## amorphous In-Ga-Zn oxide (In:Ga:Zn = 4:1:1), O atom (bonded to 4 In; to 3 In without the defect; 2.67 Å from the defect) at an O vacancy holding one H (charge +1; as H on metal; the missing O was bonded to 4 In; nearest metals In at 2.0 Å, In at 2.1 Å, In at 2.2 Å, In at 2.8 Å and In at 3.7 Å)
DFT-r2SCAN results
remark: not checked against measurements; a learned potential made the glass; without the cell's charged background, about 0.2 eV higher per unit of positive charge; with the core hole its sign may differ
initial-state O 1s binding-energy shift (relative to its element's mean in the defect-free film): 0.19 eV
initial-state O 1s binding-energy shift (relative to the same atom without the defect): 0.64 eV

## 4H-SiC, Zr_C, 4H structure, zirconium off-center at the quasicubic carbon site, in the +2 charge state
DFT-HSE06 results
remark: from a small supercell, whose images affect the defect strongly
distance from Zr to Si (the nearest Si among the neighbors of Zr and of its starting site): 2.32 Å
stretching force constant between Zr and Si (the nearest Si among the neighbors of Zr and of its starting site): 18.4 eV/Å²
distance from Zr to C (the nearest C among the neighbors of Zr and of its starting site): 2.35 Å
stretching force constant between Zr and C (the nearest C among the neighbors of Zr and of its starting site): 7.3 eV/Å²
distance from Zr to Si (the 2nd nearest Si among the neighbors of Zr and of its starting site): 2.36 Å
stretching force constant between Zr and Si (the 2nd nearest Si among the neighbors of Zr and of its starting site): 13.4 eV/Å²

## R-stacked bilayer of trigonal prismatic MoSe₂ with the top-layer anions directly above the bottom-layer metal atoms, in-plane lattice strained -1% along both axes, site letters run upward, cations lowercase and anions uppercase
HSE06 on r2SCAN+rVV10 geometries results
remark: not checked against measurements
calculated band gap: 1.88 eV

## Mo(110), with half a layer of O in threefold hollows (2×1), C atom (in C4H9S; bonded to 2 H and 2 C; one of 2 alike) of reacted BuSH (split into C4H9S (on Mo) and H (on Mo)), coverage 0.89 per nm²
PBEsol ΔSCF on r2SCAN+rVV10 geometries results
remark: not checked against measurements; other products may be lower; the hole is probably overscreened in this small cell
core-level C 1s binding-energy shift (relative to C bonded to 2 H and 2 C in gaseous BuSH, 1.52 and 1.53 Å from its heavy neighbours, after adding the adsorbate-free surface's work function): -0.89 eV

## bare W(110), reaction Hf(NMe2)4 → Hf(NMe2)3* + NMe2* (Hf(NMe2)4 = tetrakis(dimethylamido)hafnium) at a full inhibitor layer of methanethiol (bound by MeSH → CH3S* + ½ H2; 8.1 per nm²), less one molecule per cell,, 1.48 nm² cell, gas at 10 Pa
transition-state theory on r2SCAN+rVV10 results
remark: not checked against measurements; a higher saddle may lie on the way; an unconfirmed saddle; the inhibitors move aside, over an unknown barrier; the product can fall back, so it assumes a further step that takes 1 s; the reference layer relaxed to a lower form; with estimated vibrations
log10 of the net rate per site in s⁻¹, ignoring competing reactions (150 °C): -43.8
log10 of the net rate per site in s⁻¹, ignoring competing reactions (250 °C): -39.2
log10 of the net rate per site in s⁻¹, ignoring competing reactions (350 °C): -36.1

## low-density a-InGaZnO₄ model with ρ = 5.53 g·cm⁻³, O atom (bonded to 4 In; 3.24 Å from the defect) at an O vacancy holding two H (charge 0; as two H on metals; the missing O was bonded to 1 In, 1 Ga and 1 Zn; nearest metals Zn at 2.6 Å, In at 2.6 Å, Ga at 2.7 Å, Zn at 2.9 Å and Zn at 3.2 Å)
DFT-r2SCAN results
remark: not checked against measurements; a learned potential made the glass; with the core hole its sign may differ
initial-state O 1s binding-energy shift (relative to its element's mean in the defect-free film): -0.19 eV
initial-state O 1s binding-energy shift (relative to the same atom without the defect): -0.27 eV

## gas-phase reaction Ni(dmap)2 + NH3 → Ni(NH2)(dmap) + Hdmap, dmap: 1-dimethylamino-2-propoxo
ωB97M-V results
remark: a ground state's spin is unsure; spin-contaminated
magnitude of the transition state's imaginary frequency: 982 cm-1
N-H distance in the transition state (breaking bond): 1.213 Å
Ni-O distance in the transition state (breaking bond): 2.436 Å
O-H distance in the transition state (forming bond): 1.294 Å
Ni-N distance in the transition state (forming bond): 2.000 Å

## amorphous SiO2 with 4.1 OH per nm², carrying the product of O-H* + Mo(PhEt)2 → O-Mo(PhEt)(PhEt·H)*, H2 adsorbed, supercell area 1.45 nm², p_gas = 10 Pa
transition-state theory on r2SCAN+rVV10 results
remark: not checked against measurements; one patch of a glass that a learned potential made; the precursor's own reaction is doubtful; the slab has a lower form
log10 of the equilibrium fractional coverage by the intact molecule, ignoring reactions (250 °C): -7.8